{"formula": "Zr2CAs", "sg": "P63/mmc", "case": "lattice fixed to that of Ti2CAs", "xc": "HSE06", "calculated band gap [eV]": 0.00}
{"formula": "LaYCu2Ga6", "sg": "Amm2", "xc": "MACE-MPA-0 (machine-learned potential)", "lowest optical phonon at the zone centre (negative if imaginary) [cm⁻¹]": 57.61}
{"formula": "BaCaGa4O8", "sg": "Imm2", "case": "at 20 GPa", "xc": "LDA", "calculated smallest direct gap [eV]": 3.428}
{"formula": "InAlPAs", "sg": "Pmm2", "case": "-3.6% (010) biaxial strain, out-of-plane dimension fixed", "xc": "LDA", "energy relative to the unstrained cell [meV/atom]": 36.47, "mean in-plane stress, positive in tension [GPa]": -7.258}
{"formula": "SrNiAuCd", "sg": "R3m", "xc": "HSE12", "lowest optical phonon at the zone centre (negative if imaginary) [cm⁻¹]": 67.87}
{"formula": "PtSTe", "sg": "F-43m", "xc": "LDA", "remark": "doubtful: it includes the strain energy of another functional's geometry", "formation energy [eV/atom]": -0.40}
{"formula": "Y2La4Pd3Pt3", "sg": "I4/mmm", "xc": "HSE06", "density of states within about 0.4 eV of the Fermi level [states/eV per atom]": 0.594}
{"formula": "ZrTiSe2Te2", "sg": "P3m1", "case": "uniaxially strained by +0.5% along [11-20]", "xc": "r2SCAN+D3(BJ)", "remark": "without LO-TO splitting", "highest zone-center phonon [cm-1]": 281}
{"formula": "Y2Mn4SnSi3", "sg": "Amm2", "xc": "HSE06", "magnetic moment [μB/atom]": 1.58}
{"formula": "RbCsMgCl4", "sg": "I4mm", "xc": "rSCAN", "formation energy [eV/atom]": -2.24}
{"formula": "Mg3InGe8", "sg": "R-3m", "xc": "WC", "density of states within about 0.4 eV of the Fermi level [states/eV per atom]": 0.262}
{"formula": "Sr2TeBr2", "sg": "R-3m", "xc": "rev-vdW-DF2", "elastic constant C13 [GPa]": 10.38, "elastic constant C33 [GPa]": 18.84, "elastic constant C44 [GPa]": 8.10, "Poisson's ratio (Hill average)": 0.264}